Calculated properties

Q: What does PBEsol give for ScIn3S6 (R3, rhombohedral)?
A: The formation energy is -0.90 eV/atom.

Task: estimate the r²SCAN+D4 result for Bi2MoO6 (C2, monoclinic).
Answer: formation energy -1.74 eV/atom